Computed values

Within rev-vdW-DF2, matlockite-type BaHCl is found to have a mass density of 4.22 g/cm^3 and an energy above the convex hull of competing phases of -43 meV/atom. Experimentally, it has a density of 4.15 g/cm³ (PbFCl type).
Within r²SCAN+rVV10, Na2Mo2O7 (P21) is found to have a mass density of 4.36 g/cm^3, an energy above the convex hull of competing phases of 31 meV/atom and an atomisation energy per atom of 5.30 eV atom⁻¹. As measured, Na2Mo2O7 (orthorhombic, Cmce) has a density of 3.53 g/cm³.
NaTh3Bi2Sb2 (#166) was studied in r²SCAN+rVV10, where its mass density equals 8.52 g/cm^3, its atomisation energy per atom equals 4.65 eV atom⁻¹ and its total density of states (TDOS) at EF equals 0.33 per eV per atom.
Within DFT-r2SCAN, Ti2NbO2N3 (C2/m) is found to have a mass density of 4.57 g/cm^3, an energy above the convex hull of competing phases of 11 meV/atom and an atomisation energy per atom of 6.58 eV atom⁻¹.
Y4SnCN2 (#156) was studied in DFT-PBE, where its mass density equals 5.75 g/cm^3, its energy above the convex hull of competing phases equals 72 meV/atom, its atomisation energy per atom equals 5.88 eV atom⁻¹ and its total density of states (TDOS) at EF equals 0.24 per eV per atom.
Within r²SCAN+rVV10, Pb4HgTe5 (R-3m) is found to have a mass density of 8.45 g/cm^3 and an atomisation energy per atom of 2.95 eV atom⁻¹.
Na2AgTaO4 (#13) was studied in DFT-r2SCAN, where its mass density equals 6.52 g/cm^3 and its atomisation energy per atom equals 5.20 eV atom⁻¹.
Be2BrF3 (#4) was studied in DFT-r2SCAN, where its mass density equals 2.95 g/cm^3, its energy above the convex hull of competing phases equals 13 meV/atom and its atomisation energy per atom equals 4.83 eV atom⁻¹.
Within DFT-r2SCAN, HfRh2Be (#225) is found to have a mass density of 11.55 g/cm^3 and a total density of states (TDOS) at EF of 0.098 per eV per atom.
Within DFT-r2SCAN, Y2AlSi2 (#127) is found to have a mass density of 4.28 g/cm^3, an energy above the convex hull of competing phases of 9 meV/atom, an atomisation energy per atom of 5.00 eV atom⁻¹ and a total density of states (TDOS) at EF of 0.28 per eV per atom.
Within DFT-r2SCAN, Tl2CuScCl6 (#225) is found to have a mass density of 4.89 g/cm^3 and an atomisation energy per atom of 3.56 eV atom⁻¹.
BiAsO3 (#76) was studied in DFT-PBEsol, where its mass density equals 7.70 g/cm^3.
WTe2 (P-6m2) was studied in r²SCAN+D4, where its mass density equals 8.52 g/cm^3 and its energy above the convex hull of competing phases equals 60 meV/atom. Experimentally, WTe2 (orthorhombic, Pmn21) has a density of 9.43 g/cm³ (298 K).
Within r²SCAN+rVV10, irarsite (IrAsS) (#198) is found to have a mass density of 10.22 g/cm^3, an energy above the convex hull of competing phases of 6 meV/atom and an atomisation energy per atom of 5.29 eV atom⁻¹. Experimentally, IrAsS (pyrite type, Pa-3) has a density of 10.23 g/cm³ (298 K, X-ray density).
PbMoO4 (#63) was studied in DFT-r2SCAN, where its mass density equals 5.98 g/cm^3, its energy above the convex hull of competing phases equals 58 meV/atom and its atomisation energy per atom equals 5.22 eV atom⁻¹. When PbMoO4 (scheelite, I41/a) is measured, the density is 6.92 g/cm³.
Within r²SCAN+D4, L-SbOF (#62) is found to have a mass density of 5.40 g/cm^3 and an energy above the convex hull of competing phases of -8 meV/atom.